DFT results

MACE-MPA-0 (machine-learned potential) gives AlGa$_5$Sb$_3$As$_3$ in P3m1 a volume of 27 Å³ per atom.
HSEsol predicts that Y4AgAuZn2 in Pmm2 has a calculated band gap of 0.0 eV.